DFT results

At the r2SCAN+SOC level, Sb$_{Te}$ (site 3 of 3) in 1T'-tantalum ditelluride (1 in 18) shows a density of states within about 0.4 eV of the Fermi energy of 0.397 states/eV per atom.

At the HSE06 level, the (11$\bar{2}$0) surface plane of hexagonal Al1 Au1 Ti1 (space group P$\bar{6}$m2) (6.5 Å film) (remark: doubtful: it includes the strain energy of another functional's geometry) shows a γ$_{surf}$ of 1.8 J/m^2.

According to r2SCAN+SOC, the (110) surface of Au2Sn (space group I4/mmm) (13.1 Å film) (remark: doubtful) has a density of states within about 0.2 eV of the Fermi energy of 0.370 states/eV per atom.

At the r2SCAN+D3(BJ)-ATM+SOC level, the (001) surface plane of monoclinic Ag1 Al1 (space group P2$_{1}$/m) (6.6 Å film) (remark: doubtful: it includes the strain energy of another functional's geometry) shows a γ$_{surf}$ of 1.0 J/m^2.

At the r2SCAN+rVV10 level, the (001) surface of Tl2ReCl2Br4 (space group C2/m) (11.8 Å film) (remark: not the ground state) shows a net spin moment of 0.3 μB/atom.

At the PET-MAD-S 1.6 (machine-learned potential) level, neutral N$_{i}$ in cubic Laves phase lanthanum dialuminide (space group Fd$\bar{3}$m) (24-atom cell, Al-rich) shows a defect formation energy of -1.3 eV.

According to LDA, the (10$\bar{1}$1) surface plane of trigonal Cu2 Hf1 P2 (space group P$\bar{3}$m1) (8.6 Å film) has a density of states within about 0.2 eV of the Fermi energy of 0.434 states/eV per atom.

According to r²SCAN, monoclinic Ge1 Na2 S3 (space group P2$_{1}$/c) has a length of lattice vector a of 6.878 angstrom, a b of 15.35 angstrom, a c lattice constant of 5.818 angstrom and an interaxial angle β in the conventional cell of 113.6 degrees.

According to r²SCAN, neutral V$_{Ag}$ (next to 3 Ag, 3 Ir and 8 Sc) in rhombohedral Ag3 Ir1 Sc4 (space group R$\bar{3}$m) (32-atom cell) has an average outward displacement of the defect's nearest neighbors of -0.038 angstrom and a largest displacement of a host atom of 0.207 angstrom.

According to BEEF-vdW, Ni$_{Li}$ (next to 3 Bi) in hexagonal Ba2 Bi1 Li2 Sb1 (space group P$\bar{6}$m2) (1 in 8) (remark: doubtful: the moment doesn't fit the electron count, so bands are partly filled on this k-mesh) has a total magnetic moment per cell of 0.778 μB and a largest local spin magnetic moment μ$_{spin}$ of 0.474 μB.

At the r²SCAN level, orthorhombic Br1 Cl1 Cu2 I2 O4 Sr4 (space group Amm2) shows an E$_{form}$ of -2.2 eV atom⁻¹.

At the r²SCAN level, tetragonal Mn1 Pt2 Sc1 (space group I4/mmm) shows a net spin moment of 1.1 μB/atom.

At the r²SCAN level, Al$_{Ga}$ in orthorhombic Au1 Ga1 Sn1 Zr1 (space group Pmmm) (1 in 8) shows a substitution energy of -0.1 eV.

According to r²SCAN, a neutral Pd vacancy in YPd2Al3 (space group P6/mmm) (54-atom cell) has a density of states within about 0.4 eV of the Fermi energy of 0.401 states/eV per atom.

According to r²SCAN, tetragonal Co5 Ir3 (space group I4/mmm) has a density of states within about 0.4 eV of the Fermi energy of 1.013 states/eV per atom, a spin polarisation in the vicinity of the Fermi level of -39.46 % and a largest local spin magnetic moment μ$_{spin}$ of 2.085 μB.

According to PBEsol, Br$_{S}$ (site 1 of 2) in monoclinic La4 Pt1 S2 Se1 (space group P2/m) (1 in 8) has a substitution energy of 1.3 eV.